First-principles data

formula	space group	system	method	result
LiLa₂TaO₆	P2₁/c	-	HSE06 hybrid DFT	theoretical band gap 5.6 eV
HfTi3Co2Au2	Cm	-	DFT (PBEsol)	volume 15 Å³ per atom
In₄C₃	R-3m	-	HSE06 hybrid DFT	theoretical band gap 0.0 eV
InGa7Se5S3	P3m1	-4.5% biaxial strain in the (0001) plane	optB88-vdW	theoretical band gap 1.8 eV